rhombohedral perovskite potassium niobium oxide; DFT (PBEsol); computed minimum direct band gap 2.999 eV
CsCl-type TaMo, +1.5% biaxial strain parallel to (111), zero out-of-plane strain; EAM (force field); min. optical phonon freq. at Γ (imag. as negative) 160.5 cm⁻¹
LaBiFe2O6 (R3), +2% biaxial strain in the (0001) plane, other dimensions held; DFT (PBE) (remark: doubtful); ΔE vs. the undeformed cell 9.658 meV atom⁻¹
In2SSe2 (P-3m1, no. 164); PET-OMat-S+D3(BJ) (machine-learned potential); min. optical phonon freq. at Γ (imag. as negative) -103.0 cm⁻¹
rock-salt sodium iodide; DFT (PBEsol); average high-frequency dielectric constant 3.484; zero-frequency electronic refractive index (directional average) 1.867; signed birefringence (nε − nω) 0.000; vs observed: electronic permittivity 3.03 (NaCl type, infrared reflectivity oscillator fit), refractive index 1.7745 (at 589 nm, 298 K)
indium(III) antimonide (P4/mmm, no. 123), under 1.5 GPa; DFT (PBEsol); cell parameter a 3.031 angstrom; lattice constant c 5.945 angstrom; mass density 7.194 g cm⁻³; average distance from each atom to its closest neighbor 2.972 angstrom; minimum first-shell distance around In 2.972 angstrom; longest center-to-vertex distance in the In coordination polyhedron 3.031 angstrom; vs observed: InSb (cubic, F-43m) at ambient pressure: density 5.78 g/cm³
Ti2Mo2CN3 (P3m1, no. 156), -1.5% axial strain in the [0001] direction; DFT (PBE); cell parameter a 2.900 angstrom; lattice constant c 11.00 angstrom; mass density 7.079 g cm⁻³; average distance from each atom to its closest neighbor 2.153 angstrom; minimum first-shell distance around N 2.136 angstrom; longest center-to-vertex distance in the N coordination polyhedron 2.203 angstrom
RuFeZn2 (P4/mmm, no. 123), under 6 GPa; MACE-MPA-0 (machine-learned potential); V/N 12.9 Å3/atom